r2SCAN ΔSCF on HSE06 geometries gives a Si atom (bonded to 1 N at 1.80 Å and 3 Si at 2.29 to 2.45 Å; 1.0 Å from the defect's centre; 1.3 Å into the amorphous Si4O5N2 from the interface) at an N vacancy (charge -1; 1.6 Å into the amorphous Si4O5N2 from the interface) in a stack of Si4O5N2 on Si(001) (remark: atoms' shifts narrowly missed their lab check; one small model of the interface; the frozen core made Si's shifts 12% too large in test molecules; includes this model's interface dipole; not converged with the cell's size) a Si 2p binding energy minus its mean over interior atoms of the silicon without the defect of 0.41 eV.
PBEsol ΔSCF on HSE06 geometries gives a Si atom (bonded to 3 C at 1.89 to 1.95 Å and 1 Si at 2.51 Å; 1.5 Å from the defect's centre; 1.1 Å into the 4H-SiC from the interface) at an O vacancy (charge 0; 0.3 Å into the amorphous SiO2 from the interface) in a stack of SiO2/4H-SiC(1-100) interface (remark: atoms' shifts narrowly missed their lab check; one small model of the interface; the frozen core made Si's shifts 12% too large in test molecules) a Si 2p XPS chemical shift from the mean binding energy in the defect-free 4H-SiC interior of 0.05 eV, a Si 2p binding energy shift due to initial-state effects, relative to the line averaged over the 4H-SiC interior before the defect is introduced of 0.14 eV and a screening contribution to the Si 2p binding-energy shift, referenced to the average peak position inside the 4H-SiC without the defect of -0.09 eV.
r2SCAN ΔSCF on HSE06 geometries gives a Si atom (bonded to 2 O at 1.63 to 1.65 Å and 2 Si at 2.36 to 2.38 Å; bonded to the added O; 0.4 Å into the Si from the Si/SiO2 interface at the channel's lower face) at a Si dangling bond (backed by two Si and one O) with added OH (charge 0; 0.7 Å into the amorphous SiO2 from the Si/SiO2 interface at the channel's lower face) in a stack of La-doped HfO2/SiO2 dielectric stack on the (001) surface of silicon (remark: atoms' shifts narrowly missed their lab check; one small model of the interface; the frozen core made Si's shifts 12% too large in test molecules) a Si 2p binding energy minus its mean over interior atoms of the silicon without the defect of 1.64 eV.
PBEsol ΔSCF on HSE06 geometries gives a Si atom (bonded to 3 O at 1.56 Å; 2.1 Å from the defect's centre; 3.9 Å into the amorphous SiO2 from the interface at the Ga face (0001) of GaN) at an O vacancy (charge +2; 2.5 Å into the amorphous SiO2 from the interface at the Ga face (0001) of GaN) in a stack of SiO2/GaN stack with interfaces on the polar GaN faces (remark: atoms' shifts narrowly missed their lab check; one small model of the interface; a bond of the stack has broken; this charge may be bound only by the small cell; a final state kept from drawing electrons into an empty level; the frozen core made Si's shifts 12% too large in test molecules) a defect-induced shift in the Si 2p binding energy of the same atom of 2.39 eV, an initial-state contribution to the Si 2p core-level shift relative to the same atom without the defect of 2.55 eV and a final-state (screening) contribution to the Si 2p binding energy shift relative to the same atom in the defect-free structure of -0.16 eV.